Calculated properties

compound & system & theory & remark & binding energy to the surface (negative if bound) [eV] \\
\hline
H2 adsorbed on Si-terminated PtSi(011) (axes b < a < c) carrying 15.8 preadsorbed Si per nm² & 1.58 nm² cell & r²SCAN+rVV10//rev-vdW-DF2 & the same calculation in rev-vdW-DF2 missed its lab check on clean surfaces; the search may have missed a lower arrangement of the layer & -0.06 \\